Sn2BeMgAs4 in #82, (110) facet, BeSnAs2-terminated, with As beneath, from the bulk band edges by r²SCAN+rVV10 → electron affinity 4.48 eV
SnCdCu2SeS3 in #8, (010) facet, CuS-terminated, with CuS beneath, from the bulk band edges by HSE06 → electron affinity 5.20 eV